Crystal	Space group	System	Functional	Remark	Result
β-Si3N4 (0001) surface with NH2 and NH densities of 6.0 and 6.0 nm⁻², respectively	-	reaction N-Hf(C5H5)(NMe2)2* + NH3 → N-Hf(C5H5)(NH2)(NMe2)* + HNMe2 (co-reactant's ligand exchange; following N-H* + HfCp(NMe2)3 → N-Hf(C5H5)(NMe2)2* + HNMe2; the grafted Hf is bonded to one NH of the surface), lateral cell area of 1.50 nm²	r²SCAN+rVV10	-	transition-state Bader charge of the reacting Hf atom 2.42 e; transition-state Bader charge of the reacting H atom 0.49 e
gas-phase dissociative electron attachment e⁻ + Si(tBu)Cl2 → SiCl2⁻ + tBu	-	-	PBE0-D3(BJ)//ωB97X-D3(BJ)	not checked against measurements	thermochemical onset at 0 K 0.44 eV
reaction SiCH3* → CH3* + Si* on Si-terminated hexagonal MoSi2(10-11)	-	-	rev-vdW-DF2	this method missed its lab check	activation barrier relative to the adsorbed reactant 1.46 eV
Ir3 cluster on Mo(110)	-	adsorption only, no surface reaction	DFT-PBEsol	the same calculation in r2SCAN+rVV10 missed its lab check	energy of the heaped or upright form less the flat-lying form 3.29 eV
c-BP	-	Sn replacing B	DD-RSH-CAM + a hydrogenic model with r²SCAN's band mass	this method missed its lab check	donor level (+1/0) above E_v 1.90 eV; donor level (+1/0) below E_c 0.06 eV
gas-phase reaction [Bi(OEt)3]2 → 2 Bi(OEt)3	-	-	ωB97M-V//PBE0-D3(BJ)	not checked against measurements	ΔH_diss at 298 K 92.1 kJ mol⁻¹; Gibbs free energy of reaction at 298 K and 1 bar 26 kJ mol⁻¹; Gibbs free energy of reaction at 500 K and 1 bar -21 kJ mol⁻¹; Gibbs free energy of reaction at 700 K and 1 bar -67 kJ mol⁻¹
pristine W(110)	-	reaction Mo(MeCp)(CO)2(NO) → O* + C8H7MoNO2* (Mo(MeCp)(CO)2(NO) = dicarbonyl(methylcyclopentadienyl)(nitrosyl)molybdenum) at a full inhibitor layer of butanethiol (bound by BuSH → C4H9* + S* + ½ H2; 2.7 per nm²), less one molecule per cell,, cell footprint 1.48 nm², gas pressure set to 10 Pa	transition-state theory on r²SCAN+rVV10	not checked against measurements; an upper limit; other bonds change too; with estimated vibrations	log10 of the net rate per site in s⁻¹ at 150 °C, ignoring competing reactions 4.2; log10 of the net rate per site in s⁻¹ at 250 °C, ignoring competing reactions 4.2; log10 of the net rate per site in s⁻¹ at 350 °C, ignoring competing reactions 4.1
YAl3N4	Cm	Mn replacing Y, ordered alloy, elemental reference states for all atomic chemical potentials	DFT-HSE06	a hybrid suits this metal reservoir poorly; not checked against measurements	formation energy ΔE_f with the Fermi level at the center of the bandgap 1.23 eV; equilibrium charge state for a mid-gap Fermi level 0.00 e; formation energy (charge +2, Fermi level at VBM) -0.70 eV; formation energy (charge +1, Fermi level at VBM) -0.07 eV; formation energy (charge 0, Fermi level at VBM) 1.23 eV; formation energy (charge -1, Fermi level at VBM) 3.33 eV
V_O with added F near the a-Al2O3/a-InGaZnO4 interface	-	2.0 angstroms inside the Al2O3 (amorphous) from interface 2	DFT-r2SCAN	one site in one model; a lower structure may be missing; not checked against measurements	binding energy of F relative to a free F atom (positive if bound), Fermi level at the VBM of amorphous InGaZnO4 3.81 eV; binding energy with respect to atomic F (positive = exothermic binding) at E_F = E_V + E_g/2 of amorphous InGaZnO4 4.57 eV; detachment energy of fluorine as a free atom when the Fermi level lies at the conduction band edge of amorphous InGaZnO4 5.32 eV
an isolated pair of neutral Al and In atoms	-	lowest electronic state found	scalar-relativistic r²SCAN	-	E_HOMO at R = 0.5 Å -6.05 eV; E_HOMO at R = 0.6 Å -6.02 eV; E_HOMO at R = 0.7 Å -6.45 eV; E_HOMO at R = 0.8 Å -6.52 eV; E_HOMO at R = 0.9 Å -5.56 eV; E_HOMO at R = 1 Å -5.30 eV
amorphous SiO2 on amorphous InGaZnO4	-	Si atom (bonded to 3 O at 1.59 to 1.62 Å and 1 Cl at 2.14 Å; bonded to the added Cl; 0.3 Å into the amorphous SiO2 from the interface) at an O vacancy with added Cl (charge +1; 0.6 Å into the amorphous InGaZnO4 from the interface) in a stack	HSE06 ΔSCF	atoms' shifts narrowly missed their lab check; one small model of the interface; includes a wider rearrangement of the stack; the frozen core made Si's shifts 12% too large in test molecules	Si 2p core-level shift with respect to the mean binding energy in the interior of a-SiO2 without the defect 0.12 eV
the gas-phase reaction ReI(CO)5 → Re(CO)5 + I	-	-	a collision-limit estimate on ωB97M(2)//PBE0-D3(BJ)	not checked against measurements	log10 k_∞ (s⁻¹), upper bound, 200 °C -13.8; log10 k_∞ (s⁻¹), upper bound, 300 °C -8.4; log10 k_∞ (s⁻¹), upper bound, 400 °C -4.6
freestanding (010)-oriented monoclinic ZrO2 (P21/c) thin film with a thickness of 6 cation layers	-	double-sided H2O adsorption, 2 per side per 27 Å² cell	r²SCAN+rVV10	not checked against measurements; sensitive to the arrangement of H	magnitude of the vacuum potential step across the slab 0.55 eV; Δ(E_vac − E_VBM) relative to the bare film (bulk VBM, mean of the two faces) -2.29 eV
OH- and H-passivated Ge(100)-2×1 (one of each per dimer, OH lining one side of the row and H the other)	-	surface O atom (bonded to Ge, and to Hf of the adsorbate; 0.1 Å above the adsorbate-free surface's top heavy atom) beside the adsorbed product of the step O-H* + HfCl4 → O-HfCl3* + HCl, areal coverage of 0.78 per square nanometer	HSE06 ΔSCF on r²SCAN+rVV10 geometries	its lab check passed, but had no case like this; the product may have lower forms	O 1s BE (vs. E_vac of the adsorbate-free surface, one-point calibration to experiment) 535.12 eV
reaction NbCp(CO)4* + H* → Nb(CO)4* + CpH* on Si-terminated NbSi2(10-12)	-	-	r²SCAN+rVV10//rev-vdW-DF2	the same calculation in rev-vdW-DF2 missed its lab check; the saddle is only one stage's, and another may be higher; the barrier may be far too high, as the path may not begin at the reactant's lowest pose; DFT didn't follow the whole path	E_a relative to separately adsorbed reactants 2.15 eV
rutile TiO2 with 1 N for O and 1 interstitial H in 8 formula units	-	lowest arrangement found, stress-free, space group Cm, the ideal rutile cell's axes a ≤ b	DFT-PBEsol	not checked against measurements; its symmetry isn't settled	unit-cell dimension a 4.558 angstrom; lattice parameter b 4.667 angstrom; c-axis length 2.948 angstrom; volume per f.u. 31.36 Å³; largest absolute difference between a cell angle and 90° 0.2 degrees
ionization equilibrium VOCl2(OH)(H2O)2 ⇄ H⁺ + VO2Cl2⁻ + 2 H2O in aqueous medium	-	-	PBE0-D3(BJ)/SMD//B3LYP-D4 with no outer waters and a literature proton hydration energy	the same calculation in ωB97M-V/SMD missed its lab check; the method's mean absolute error on like measurements is 4.1 log units	pKa value at 25 °C -8.3
single H2S molecule on freestanding graphene with a pore formed by removing one six-carbon ring and substituting N for the 6 edge atoms	-	-	HSE06-D3(BJ) on r²SCAN+rVV10 geometries	r2SCAN+rVV10 missed its lab check on the few such cases measured; the molecule can also react with the sheet; partly strain, at r2SCAN+rVV10's lattice constant	saddle-point energy for passage through the sheet, referenced to the gas phase 1.03 eV
the gas-phase reaction Y(OSiMe3)3 → Y(OSiMe3)2 + OSiMe3	-	-	a collision-limit estimate on PBE0-D3(BJ)	not checked against measurements	log10 k_∞ (s⁻¹), upper bound, 200 °C -39.0; log10 k_∞ (s⁻¹), upper bound, 300 °C -29.0; log10 k_∞ (s⁻¹), upper bound, 400 °C -22.0
gas-phase abstraction from ZnCl2 by SiH3 to form ZnCl and SiH3Cl	-	-	PW6B95-D3(BJ)//ωB97X-D3(BJ)	the same calculation in ωB97M-V missed its lab check on activation energies	activation enthalpy at 298 K relative to the separated reactants on the doublet surface -3.4 kJ mol⁻¹
Fe(C4H5O4)(OH)(H2O)4⁺ (aq)	-	octahedral, sextet, ligand bound by 1 carboxyl O, protonated at carboxyl O; ligand, in any protonation state: succinate	ωB97M-V/SMD//B3LYP-D4 with no outer waters	-	Wiberg bond order between iron and the coordinated carboxyl oxygen 0.35; Fe–hydroxido Wiberg BO 0.66; min. Fe–O(aqua) Wiberg bond order (WBO) 0.16; max Wiberg BO for Fe–aqua bonds 0.22
bare Cu(111) surface	-	Al atom (in C4H13AlN; bonded to 2 H and N, and to 3 Cu of the surface) of reacted AlH3(NEtMe2) (split into C4H13AlN (on Cu) and H (on Cu)), areal coverage of 1.14 per square nanometer	RPBE ΔSCF on r²SCAN+rVV10 geometries	not checked against measurements; other products may be lower	core-level Al 2p3/2 binding-energy shift (relative to Al bonded to 3 H and N in gaseous AlH3(NEtMe2), after adding the adsorbate-free surface's work function) -0.73 eV
aqueous cleavage of the Si-F bond of Si(OSiH3)(OH)2-F (a cluster model of fluorinated SiO2) by acid hydrolysis with H3O⁺	-	3 extra explicit H2O, [etchant] = 1 M, associative alternative to the lowest pathway found	ωB97M-V/SMD//B3LYP-D4	this method missed its lab check; probably too high, as the hydronium must stay beside the bond	activation free energy at 25 °C (largest rise from the reactants or any earlier minimum) 103.5 kJ mol⁻¹
gaseous Rh(EtCp)2	-	name: bis(ethylcyclopentadienyl)rhodium	binary-encounter-Bethe (BEB) theory on Hartree-Fock orbitals with an ωB97M-V threshold	not checked against measurements; Hartree-Fock's electronic state may differ from DFT's	σ_ion (total, electron impact, 50 eV) 35.6 Å²; σ_ion (total, electron impact, 70 eV) 37.7 Å²; σ_ion (total, electron impact, 100 eV) 36.8 Å²; σ_ion (total, electron impact, 200 eV) 29.3 Å²; σ_ion (total, electron impact, 500 eV) 17.3 Å²; σ_ion (total, electron impact, 1000 eV) 10.5 Å²
B20 RuSi	-	C replacing Si, μ_i = μ_i(pure element) for every species	rev-vdW-DF2 with HSE06 band edges	an unsure finite-size correction; not checked against measurements	formation energy ΔE_f with the Fermi level at the center of the bandgap 3.57 eV; equilibrium charge state for a mid-gap Fermi level 0.00 e
amorphous InGaZnO4 (cooled at 3 K/ps)	-	O atom (bonded to 1 Ga and 2 Zn; to 2 Ga and 2 Zn without the defect; 2.13 Å from the defect) at an O vacancy (charge 0; the missing O was bonded to 2 In, 1 Ga and 1 Zn; nearest metals Zn at 1.5 Å, In at 1.9 Å, Ga at 2.1 Å, In at 3.0 Å and Ga at 3.6 Å)	DFT-r2SCAN	not checked against measurements; a learned potential made the glass; includes a lasting rearrangement of the glass; with the core hole its sign may differ	initial-state O 1s core-level binding energy shift relative to the O average in the defect-free film -0.10 eV; O 1s binding energy shift in the initial-state approximation, relative to the same atom without the defect -0.14 eV
methylated amorphous SiO2 with 2.8 × 10¹⁴ Si-CH3/cm² and 1.4 × 10¹⁴ OH/cm² (SiOCH model)	-	reaction O-[C3H9Si]* + Ru(EtCp)2 → O-Ru(EtCp)* + [C3H9Si]EtCp (Ru(EtCp)2 = bis(ethylcyclopentadienyl)ruthenium) at a full inhibitor layer of (diethylamino)trimethylsilane (bound by SiMe3(NEt2) + H* → SiC3H9* + C4H11N; 0.7 per nm²), slab cell with a surface area of 1.45 nm²	r²SCAN+rVV10	not checked against measurements; from a constrained structure, not a true saddle; one patch of a glass that a learned potential made; the slab may have a lower form	transition-state energy referenced to the reactants at infinite separation 3.63 eV; transition-state energy relative to the adsorbed state 4.38 eV
decomposition of Al(N(CH3)2)2* to Al(N(CH3)2)* and N(CH3)2* on the Al/Ir-terminated (110) surface of IrAl	-	-	optB88-vdW//rev-vdW-DF2	the same calculation in rev-vdW-DF2 missed its lab check	activation barrier relative to the adsorbed reactant 1.06 eV
the aqueous cleavage of the Si-Cl bond of Si(OSiH3)3-Cl (a cluster model of SiO2 with leftover Cl) by OH⁻	-	3 further explicit waters, etchant at 1 mol/L, direct path with no adduct	PBE0-D3(BJ)/SMD//B3LYP-D4	this method missed its lab check; the change with temperature is unreliable	log10(k_Eyring/s⁻¹) per bond at 80 °C with 1 mol/L etchant 2.8
B2 RhBe	-	at the r2SCAN equilibrium geometry	DFT-HSE06	-	ρλ at constant λ 6.23 ×10⁻¹⁶ Ω m²
amorphous In-Ga oxide (In:Ga = 1:1)	-	O atom (of a hydroxyl; neighbours Ga at 1.91 Å (which has 5 O), Ga at 2.03 Å (5 O), In at 2.63 Å (7 O); H at 0.985 Å; 0.99 Å from the defect) at interstitial H (charge -1; as a hydroxyl; nearest metals Ga at 2.5 Å, Ga at 2.5 Å, Ga at 2.5 Å, In at 2.5 Å and Ga at 3.1 Å)	LAK on r²SCAN geometries	such values missed their lab check; a learned potential made the glass; metals trap two of the electrons, and in HSE06 such forms are almost never as stable as charge +1; includes a lasting rearrangement of the glass	¹⁷O quadrupolar coupling constant C_Q -5.27 MHz; η_Q 0.66
4H-SiC	P63mc	F on C's site next to a vacancy of Si, 4H polytype, charge -1, on the Si site with 4 C at 1.88 to 1.89 Å and the C site with 4 Si at 1.88 to 1.90 Å, atom: C with 3 Si at 1.77 to 1.79 Å, 2.0 Å from the defect	r²SCAN ΔSCF	such values missed their lab check	carbon 1s core-electron binding energy minus its value at the same site in the defect-free lattice -2.35 eV; C 1s BE shift referenced to the mean over C sites in the pristine host -2.38 eV; initial-state term of ΔE_B(C 1s) (defective minus perfect crystal, same site) -2.20 eV; screening contribution to the C 1s binding-energy shift with respect to the corresponding site in the pristine crystal -0.15 eV